## amorphous InGaZnO4, O atom (bonded to 1 Ga and 3 Zn; 3.89 Å from the defect) at interstitial H (charge -1; as a hydroxyl; nearest metals Zn at 2.4 Å, Zn at 2.4 Å, Zn at 2.5 Å, In at 2.7 Å and Ga at 2.8 Å)
r²SCAN results
remark: not checked against measurements; a learned potential made the glass; metals trap two of the electrons, and in HSE06 such forms are almost never as stable as charge +1; includes a lasting rearrangement of the glass; without the cell's charged background, about 0.2 eV higher per unit of positive charge; with the core hole its sign may differ
initial-state O 1s binding energy relative to the average for oxygen in the defect-free film: 0.13 eV
initial-state ΔBE(O 1s) vs. the same atom without the defect: -0.21 eV